First-principles data

Mg3Sn2PbS3Se3 in Cm / PET-OMat-S (machine-learned potential) / bulk modulus 52 GPa
trigonal Ga₂AsSb(11-20) surface in P3m1, 8.4 Å slab / GGA-PBE / surface energy 0.36 J m⁻²
orthorhombic lithium copper fluoride (LiCu₂F₅) in Cmcm, (001) surface plane, 9.7 Å slab / r2SCAN meta-GGA / CBM depth below vacuum 7.00 eV
orthorhombic Ge₂SSe in Pmn2₁, As-on-S substitution, 25% As-doped / rev-vdW-DF2 / unit-cell edge length a 3.741 Å / cell parameter along the b axis 10.58 Å / unit cell dimension c 4.499 Å / average bond length at the dopant site (3 nearest neighbors) 2.568 Å / atomic volume change ΔΩ/Ω_0 -0.101 %
hexagonal tantalum nitride (TaN) in P6₃/mmc, (10-10) surface plane, 5.0 Å slab / GGA-PBEsol / surface energy 2.39 J m⁻²
monoclinic NiPS₄ in C2/m / rVV10 / net spin moment 0.15 μB per atom
orthorhombic indium gold aluminum phosphide (InAuAl₂P₄) in Pmm2, neutral vacant P site (next to 2 Al and 2 Au), 32-atom simulation cell / GGA-PBEsol / electronic density of states near the Fermi level (within about 0.4 eV) 0.255 states/eV per atom
orthorhombic In₂Al₂P₃Sb in Amm2 / GGA-PBEsol / effective mass of electrons 0.12 mₑ
ScInO3 in R-3, (0001) surface, 9.7 Å film / GGA-PBE / mean distance to the closest neighbouring atom 2.076 Å / film thickness measured between the outermost atomic centers 7.508 Å / min. internuclear distance 2.005 Å
orthorhombic WMo₃S₆Se₂ in Pmm2, neutral S on the Mo site (next to 2 S and 4 Se), 24-atom simulation cell / r2SCAN+D3(BJ) / average nearest-neighbor outward relaxation at the defect site 0.036 Å / largest atomic shift in the host crystal 0.121 Å
LiNbO3-type LiTaO₃(11-20) surface, 10.4 Å slab / GGA-PBEsol / CBM depth below vacuum 3.31 eV
orthorhombic lithium copper sulfide (LiCuS₂) in Pnnm / GGA-PBEsol / unit-cell edge length a 5.843 Å / cell parameter along the b axis 6.521 Å / unit cell dimension c 3.359 Å / density ρ 3.493 g/cm3 / mean distance to the closest neighbouring atom 2.303 Å / min. internuclear distance 2.223 Å
triclinic B₃C₆P₂N in P1 / GGA-PBEsol / density ρ 3.370 g/cm3 / mean distance to the closest neighbouring atom 1.636 Å / unit-cell edge length a 3.883 Å / cell parameter along the b axis 4.780 Å / unit cell dimension c 5.532 Å / average distance from N to its 4 nearest neighbors 1.612 Å
Pb5S4Se in R-3m, (11-20) surface, 6.4 Å film / PET-MAD-S 1.6 (machine-learned potential) / surface energy 0.61 J m⁻²
cubic BAs in F-43m, neutral vacant As site, 54-atom simulation cell / HSE06 hybrid DFT / calculated energy gap between occupied and unoccupied states 0.000 eV / largest local magnetic moment (spin contribution) 0.097 μ_B
CdSiP2 in R3m, (11-20) surface, 3.9 Å film / GGA-PBEsol / IP 5.69 eV
Ge₃H, sheet / r2SCAN meta-GGA / IP 4.58 eV
Cd4STe3 in Pmm2 / DFT-LDA / volume per atom 30.6 Å³ per atom
Sn3S2Te2Se2, sheet / PET-OMat-S (machine-learned potential) / enthalpy of formation -0.26 eV/atom
trigonal indium gallium antimonide (InGa₂Sb₃) in P3m1, (11-20) surface plane, 6.6 Å slab / GGA-PBEsol / surface energy 0.51 J m⁻²
tetragonal intermetallic Mo₂Ga₅ in P4/mbm / GGA-PBE / volume per atom 16.3 Å³ per atom
SO6I2 in C2/c / DFT-LDA / volume per atom 15.0 Å³ per atom
trigonal intermetallic TaWMo in P3m1 / MACE-MPA-0 (machine-learned potential) / volume per atom 16.6 Å³ per atom
indium antimonide (InSb), (110) film, film thickness ~9 Å / GGA-PBEsol / CBM depth below vacuum 3.94 eV
ε-FeSi-type NiSi(001) surface, 6.8 Å slab / GGA-PBE / electronic density of states near the Fermi level (within about 0.2 eV) 0.383 states/eV per atom
cubic lanthanum boride (LaB₆) in Pm-3m, Nd-on-La substitution, 1 of 4 replaced / GGA-PBEsol (remark: doubtful: a missing or small moment may come from starting with too little spin, or none) / electronic density of states near the Fermi level (within about 0.4 eV) 0.699 states/eV per atom
trigonal GaAlNP(11-20) surface in P3m1, 5.2 Å slab / optB86b-vdW / IP 5.50 eV
monoclinic In₃Ga₃Se₅Te in Cm, sheet, 1-layer / r2SCAN+D3(BJ) / calculated E_g (direct) 2.167 eV
brookite (TiO₂), (010) surface plane, 4.6 Å slab / WC / IP 8.14 eV [experimental value: TiO2 (phase not stated): ionisation energy = 7.3 eV]
L21 ScCu₂In(110) surface, 9.1 Å slab / WC / electronic density of states near the Fermi level (within about 0.2 eV) 0.618 states/eV per atom
cubic SrF₂(110) surface in Fm-3m, 4.1 Å slab / HSE06@PBE / calculated E_g (direct) 7.766 eV
orthorhombic lanthanum gallium antimonide (LaGaSb₂) in C222₁, (110) surface plane, 8.5 Å slab / GGA-PBEsol / electron work function 4.48 eV